Calculations on a neutral interstitial nitrogen atom (Nᵢ) in face-centered cubic Ru (27-atom cell, from the pure elements) with PET-OMAD-S (machine-learned potential) yield an E_form of 0.5 eV.
Calculations on a neutral sulfur interstitial (Sᵢ) in trigonal Nb1 Pt1 S1 Se3 in P3m1 (24-atom cell, from the pure elements) with r²SCAN (remark: doubtful: it includes the strain energy of another functional's geometry) yield an E_form of 1.7 eV.
Calculations on a neutral P-on-Nb antisite in TaNb2P3 in P-6m2 (24-atom cell, from the pure elements) with vdW-DF-cx (remark: doubtful: it includes the strain energy of another functional's geometry) yield an E_form of 4.5 eV.
With revPBE, we obtain for a neutral vacancy on the nitrogen sublattice (V(N)) in cubic Ge3 N4 in I-43d (28-atom cell, Ge-rich) (remark: doubtful: it includes the strain energy of another functional's geometry) an E_form of 2.4 eV.
Calculations on a neutral vacancy on the selenium sublattice (V(Se)) (site 2 of 3) in trigonal Mo2 S1 Se3 in P3m1 (24-atom cell, from the pure elements) with MACE-MPA-0+D3(BJ) (machine-learned potential) yield an E_form of 2.8 eV.
Calculations on a neutral vacancy on the oxygen sublattice (V(O)) (site 6 of 6) in trigonal Mg1 O3 Zn2 in P3m1 (36-atom cell, from the pure elements) with MACE-MPA-0 (machine-learned potential) yield an E_form of 4.3 eV.
With PBEsol+D3, we obtain for a neutral vacancy on the silicon sublattice (V(Si)) in monoclinic O6 Si2 Sn1 in C2/c (36-atom cell, from the pure elements) (remark: doubtful: it includes the strain energy of another functional's geometry) an E_form of 14.8 eV.
With r²SCAN, we obtain for neutral antisite silicon on the germanium sublattice (Si(Ge)) in rhombohedral Ge3 N8 Si3 in R3 (28-atom cell, from the pure elements) an E_form of -2.6 eV.
Calculations on a neutral vacancy on the nitrogen sublattice (V(N)) (next to 3 Ta and 3 W) in trigonal Mo1 N3 Ta1 W1 in P3m1 (24-atom cell, from the pure elements) with MACE-MPA-0 (machine-learned potential) yield an E_form of 2.2 eV.
With LDA, we obtain for a neutral Ag vacancy in KMo2AgC2 in P-6m2 (24-atom cell, from the pure elements) (remark: doubtful: it includes the strain energy of another functional's geometry) an E_form of 1.6 eV.
Calculations on a neutral Sb-on-Se antisite (next to 3 In and 3 Sb) in a sheet of InSbSe3 (35-atom cell, from the pure elements) with PBEsol yield an E_form of 1.6 eV.
Calculations on a neutral vacancy on the tin sublattice (V(Sn)) (next to 3 S and 3 Te) in trigonal S1 Sn3 Te2 in P-3m1 (24-atom cell, from the pure elements) with PBEsol (remark: doubtful) yield an E_form of 0.7 eV.
With PBE, we obtain for a neutral O vacancy in MgCo2O4 in Fd-3m (28-atom cell, from the pure elements) an E_form of 3.6 eV.
With PET-OMat-S+D3(BJ) (machine-learned potential), we obtain for a neutral Zr interstitial in ZrTiS4 in P-3m1 (under +1% of biaxial strain in the (0001) plane, 24-atom cell, from the pure elements) an E_form of -3.3 eV.
Calculations on a neutral vacancy on the oxygen sublattice (V(O)) (site 2 of 4) in monoclinic Hf1 O4 Ti1 in C2/m (36-atom cell, from the pure elements) with LDA (remark: doubtful: it includes the strain energy of another functional's geometry) yield an E_form of 6.3 eV.
Calculations on a neutral vacancy on the calcium sublattice (V(Ca)) in hexagonal Ca1 Cu1 P1 in P6₃/mmc (24-atom cell, from the pure elements) with LDA (remark: doubtful: it includes the strain energy of another functional's geometry) yield an E_form of 3.9 eV.